{"compound": "gas-phase reaction AlHEt2 → AlHEt + Et", "method": "CCSD(T)//PBE0-D3(BJ)", "remark": "not checked against measurements", "bond dissociation enthalpy at 298 K [kJ mol⁻¹]": 319.2}
{"compound": "a-InGaZnO₄ at a low density of 4.75 g/cm³", "system": "H atom (neighbours In at 2.18 Å (which has 5 O); nearest O at 2.67 and 2.68 Å; H at 0.884 Å) at an O vacancy holding two H (charge +1; as H2; the missing O was bonded to 2 In, 1 Ga and 1 Zn; nearest metals Zn at 2.2 Å, Ga at 2.3 Å, In at 2.6 Å, In at 2.6 Å and Ga at 3.2 Å)", "method": "HSE06 on r²SCAN geometries", "remark": "not checked against measurements; a learned potential made the glass; this form is never the stable one in HSE06", "isotropic hyperfine coupling a_iso(¹H) [MHz]": 263, "smallest-magnitude principal value of the ¹H hyperfine tensor [MHz]": 257, "¹H hyperfine coupling tensor principal component (intermediate in magnitude) [MHz]": 260, "A_max(¹H) (hyperfine principal value of largest magnitude) [MHz]": 272}
{"compound": "δ-ZnCl₂(100) surface", "system": "top Zn atom (originally bonded to 4 Cl) carrying 1 NMe3, 1.82 nm² cell", "method": "r²SCAN+rVV10", "Bader atomic charge of Zn [e]": 1.22, "overall QTAIM (Bader) charge of the ligands [e]": 0.14, "outward atomic displacement of Zn [angstrom]": 0.69, "shortest surface bond of the Zn atom [angstrom]": 2.33, "residual coordination number of the Zn atom to the surface": 4}
{"compound": "Si(111), with one H on each top Si atom", "system": "etch step (*Si)SiH3 + HF(g) → *SiH + SiH3F(g) (HF breaking the last Si-Si back bond), 1.15 nm² cell", "method": "RPBE//r²SCAN+rVV10", "remark": "not checked against measurements", "adsorption energy E_ads prior to reaction, with negative values for exothermic adsorption [eV]": 0.02, "reaction energy at infinite separation of both reactants and products [eV]": -1.02, "final-state energy before desorption, relative to the separated reactants [eV]": -0.94, "E_des(product) [eV]": -0.08}
{"compound": "OH-terminated a-SiO₂ (rearranged) after substitution of Cl for 2.8 OH per nm²", "system": "1.45 nm² cell", "method": "RPBE//r²SCAN+rVV10", "remark": "a rebuilt layer, which a real surface needn't reach; one patch of a glass that a learned potential made", "modification-induced vacuum level shift, measured against the potential deep inside the slab [eV]": 0.75}
{"compound": "cubic MgO", "space_group": "Fm3̄m, #225", "system": "oxygen-site nitrogen, neutral, 1 unpaired electron, 1e20 defects/cm³", "method": "HSE06 (partly with r²SCAN force constants) + T-matrix and Boltzmann transport", "remark": "the same calculation in r2SCAN missed its lab check; leaves out scattering by the defect's spin or reorientation; the change in the bonds probably reaches beyond the atoms calculated", "mean phonon-defect scattering rate τ⁻¹ at a frequency of 2 THz [ns⁻¹]": 0.56, "mean phonon-defect scattering rate τ⁻¹ at a frequency of 3 THz [ns⁻¹]": 3.2, "mean phonon-defect scattering rate τ⁻¹ at a frequency of 4 THz [ns⁻¹]": 12, "mean phonon-defect scattering rate τ⁻¹ at a frequency of 6 THz [ns⁻¹]": 64, "mean phonon-defect scattering rate τ⁻¹ at a frequency of 8 THz [ns⁻¹]": 60, "mean phonon-defect scattering rate τ⁻¹ at a frequency of 12 THz [ns⁻¹]": 77}
{"compound": "4H-SiC", "system": "carbon-site gallium, 4H polytype, hexagonal (h) C site, charge +2, 3 unpaired electrons, no free-carrier scattering, 1e20 defects/cm³", "method": "PBEsol (partly with r²SCAN force constants) + T-matrix and Boltzmann transport", "remark": "the same calculation in r2SCAN missed its lab check on dopants that give free carriers; the defect's scattering is probably a little low; leaves out scattering by the defect's spin or reorientation; from a small supercell, whose images affect the defect strongly", "mean phonon-defect scattering rate τ⁻¹ at a frequency of 2 THz [ns⁻¹]": 1.2, "mean phonon-defect scattering rate τ⁻¹ at a frequency of 3 THz [ns⁻¹]": 19, "mean phonon-defect scattering rate τ⁻¹ at a frequency of 4 THz [ns⁻¹]": 580, "mean phonon-defect scattering rate τ⁻¹ at a frequency of 6 THz [ns⁻¹]": 53, "mean phonon-defect scattering rate τ⁻¹ at a frequency of 8 THz [ns⁻¹]": 130, "mean phonon-defect scattering rate τ⁻¹ at a frequency of 12 THz [ns⁻¹]": 140}
{"compound": "amorphous HfO₂ substrate (OH coverage 6.7 nm⁻²) on which Mo(CO)₆ has reacted to give surface-bound Mo(CO)₅ and free CO", "system": "H2 adsorbed, 1.19 nm² cell", "method": "ωB97M-V//r²SCAN+rVV10", "remark": "not checked against measurements; one patch of a glass that a learned potential made", "adsorption energy for molecular (undissociated) adsorption, negative if favorable [eV]": -0.13}